Simulation summary

With r2SCAN+rVV10, we obtain for CF2 adsorbed on fluorinated β-Ga2O3(010), with 2.9 terminal F and 8.7 bridging F per nm² (coverage 0.73 per nm², intact) (remark: the surface is metastable, as it has a lower form; a bond of the surface opens) a minimum C-Ga distance between adsorbate C and surface Ga of 2.04 angstrom, a minimum C-F distance between adsorbate C and surface F of 1.47 angstrom and a largest Δd(C-F) on adsorption of 0.020 angstrom. With r2SCAN+rVV10, we obtain for C2H4 on clean amorphous InGaZnO4 (coverage 0.86 per nm², intact) (remark: one small patch, and a learned potential made the glass; a bond of the surface opens) a minimum C-Ga distance between adsorbate C and surface Ga of 1.95 angstrom, a minimum C-O distance between adsorbate C and surface O of 1.41 angstrom, a maximum adsorption-induced C–C bond length change of 0.206 angstrom and a largest Δd(C-H) on adsorption of 0.020 angstrom.